Q: What does r2SCAN meta-GGA give for CPtV2 (R-3m, no. 166)?
A: The formation energy is -0.63 eV atom⁻¹.